First-principles data

| Crystal | Symmetry | Case | Method | Remark | Result |
|---|---|---|---|---|---|
| InGa4AlP6 | Pmm2 | - | DFT (r2SCAN) | - | a-axis lattice constant 3.903 Å; lattice parameter b 3.908 Å; c 16.64 Å |
| tetragonal MnFeAl | P4/nmm | - | DFT-PBEsol | - | lowest ω_opt(Γ) (< 0 if imaginary) 147.0 cm⁻¹ |
| monoclinic RbGeFBr2 | P21/m | neutral Br vacancy, supercell of 40 atoms | HLE16 | - | M_tot per cell 0.998 Bohr magnetons; highest spin magnetic moment among all atomic sites 0.414 Bohr magnetons |
| monoclinic La2Ni3PdAu3 | Cm | - | DFT (r2SCAN) | - | atomic volume 18.0 Å^3/atom |
| monoclinic Fe5Co3NiPd | Cm | - | DFT-PBEsol | doubtful: the cell and its end members may not have kept one structure | formation energy referenced to the C2/m phases of Fe5Co3Ni2 and Fe5Co3Pd2 21.66 meV atom⁻¹ |
| (100)-oriented tetragonal Ag2CuSbTe4 surface | I-42m | film thickness 15.5 Å | DFT (r2SCAN) | - | DOS near EF (about ±0.2 eV) 0.458 states/eV per atom |
| tetragonal FeCo5Zn2 | I4/mmm | - | PET-OMat-S (machine-learned potential) | - | GH 62.66 GPa; VRH Young's modulus 166.6 GPa; elastic stiffness c11 291.8 GPa; elastic stiffness c12 46.99 GPa; elastic stiffness c13 150.8 GPa; elastic stiffness c33 187.2 GPa |
| Sr4YSe5 | I4/m | S substituting for Se (next to 4 Sr and 2 Y), 1 in 15 | PET-OMAD-S (machine-learned potential) | - | substitution energy E_sub -0.24 eV |
| monoclinic Mg3Au2Ag2 | C2/m | Zn-on-Mg substitution (next to 2 Ag, 6 Au and 6 Mg), 1 out of 12 | hybrid DFT (HSE06) | - | DOS near EF (about ±0.4 eV) 0.238 states/eV per atom |
| Hf3TaSe8 | - | neutral antisite Ta on the Hf sublattice (site 2 of 2) in a sheet, supercell of 36 atoms | v2-sregTM | - | DOS near EF (about ±0.4 eV) 0.293 states/eV per atom |
| Sr2IrPt3Ga4 | C222 | In substituting for Ga (site 3 of 3), 1 in 12 | DFT-PBEsol | - | DOS near EF (about ±0.4 eV) 0.432 states/eV per atom |
| (100)-oriented tetragonal TiAl3N4 surface | I4/mmm | film thickness 4.1 Å | optB88-vdW | - | DOS near EF (about ±0.2 eV) 0.638 states/eV per atom |